Calculated properties

| Compound | Symmetry | System | Functional | Remark | Result |
|---|---|---|---|---|---|
| clean (110) face of GaAs | - | reaction GaCl3(g) → GaCl2* + Cl* (dissociative adsorption; GaCl2 goes to the Ga atom and Cl to the As atom) at two top atoms that face each other across a trough (bare Ga and bare As), 1.35 nm² cell | transition-state theory on HSE06-D3(BJ)//r2SCAN+rVV10 | r2SCAN+rVV10 missed its lab check on barriers; a higher saddle may lie on the way | log10[k(400 °C)/s⁻¹], starting from the adsorbed state -6.0; log10[k(550 °C)/s⁻¹], starting from the adsorbed state -2.4; log10[k(700 °C)/s⁻¹], starting from the adsorbed state 0.0 |
| sapphire (Al2O3) | - | complex of a Mg substitutional on Al and a Hf substitutional on Al, charge -1, spin 1/2, about C3 symmetry | HSE | - | sum of Al atomic spin populations 0.04 electrons; sum of Hf atomic spin populations 0.62 electrons; sum of Mg atomic spin populations 0.01 electrons; sum of O atomic spin populations 0.33 electrons |
| ZrB2 | No. 191 | mode I cleavage on (11-20), AlB2-type structure, cut between atomic planes 1.58 Å apart, with Zr and B outermost on both sides | RPBE on rescaled r2SCAN geometries | not checked against measurements | relaxed work of separation W_sep in the 1×1 surface cell (both surfaces combined) 6.49 J/m²; unrelaxed work of separation (both surfaces combined) 6.82 J/m²; ideal cleavage strength (rigid separation, estimated at the opening where the r2SCAN stress peaks) 52.8 GPa |
| cyclo-CH(CH3)CH2CH2CH2CH2 adsorbed on Rh(100) | - | - | detailed balance with unit sticking on rev-vdW-DF2 | this method missed its lab check on binding energies | log10 of the thermal desorption rate constant k_des in s⁻¹ at 200 °C 8.2; log10 of the thermal desorption rate constant k_des in s⁻¹ at 300 °C 9.6; log10 of the thermal desorption rate constant k_des in s⁻¹ at 400 °C 10.6 |
| Si(100)-(2×1), with one F on each dimer atom | - | C atom (bonded to 3 H and C; one of 2 alike) of intact adsorbed AlMe2(OiPr), coverage 0.85 per nm² | HSE06 ΔSCF on r2SCAN+rVV10 geometries | its lab check passed, but had no case like this; at best metastable, as a reacted form is lower | EB(C 1s) (adsorbate-free surface E_vac = 0, calibrated to one experimental line) 290.88 eV |
| Ge(100)-(2×1), with one Cl on each dimer atom, after adsorbing 18.8 O per nm² | - | 1.28 nm² cell | r2SCAN+rVV10 | a rebuilt layer, which a real surface needn't reach; this method missed its lab check on level shifts | E_VBM − E_vac for the upper half of the slab -6.18 eV; CBM of the slab's upper half vs. vacuum -4.64 eV |
| A-La2O3 | - | complex of a missing O atom and a Ge substitutional on La, charge +1, on the O site with 4 La at 2.37 to 2.45 Å, atom: O with 1 Ge at 1.92 Å and 3 La at 2.37 to 2.41 Å, 1.9 Å from the defect | r²SCAN | - | ground-state partial charge on oxygen from Bader analysis -1.38 e; Δq_Bader(O) relative to the pristine bulk -0.01 e |
| amorphous Ga-Zn oxide (Ga:Zn = 1:5) | - | Zn atom (bonded to 4 O; 2.63 Å from the defect) at interstitial H (charge -1; as a hydroxyl; nearest metals Zn at 2.5 Å, Zn at 2.5 Å, Zn at 2.6 Å, Zn at 2.6 Å and Zn at 2.9 Å) | LAK on r2SCAN geometries | such values missed their lab check; a learned potential made the glass; it may ionize in a larger cell; metals trap two of the electrons, and in HSE06 such forms are almost never as stable as charge +1; includes a lasting rearrangement of the glass | ⁶⁷Zn quadrupole coupling constant (C_Q) 25.4 MHz |